- AuFe2Zn [P4/mmm, tetragonal]: optB88-vdW magnetic moment per atom 1.29 Bohr magnetons per atom
- S3SeVW [P3m1, trigonal], +1.5% (0001) biaxial strain, out-of-plane dimension fixed: HSE06+D3(BJ) magnetic moment per atom 0.17 Bohr magnetons per atom
- CoInSc2 [P4/mmm, tetragonal], -0.5% (100) biaxial strain: PBEsol magnetic moment per atom 0.16 Bohr magnetons per atom
- Co3InN [Pm-3m, cubic], lattice fixed to that of Co3PdN: HSE06 magnetic moment per atom 0.63 Bohr magnetons per atom
- CaFeOS [P21, monoclinic], -2.4% (100) biaxial strain: r²SCAN magnetic moment per atom 0.00 Bohr magnetons per atom
- MoS6TaV [P3m1, trigonal]: r²SCAN+D3(BJ) magnetic moment per atom 0.17 Bohr magnetons per atom
- Ni2Pt7 [P-31m, trigonal], at 2.5 gigapascals: HSE06 magnetic moment per atom 0.51 Bohr magnetons per atom
- tetragonal AgTe2Tm: MGGAC magnetic moment per atom 0.49 Bohr magnetons per atom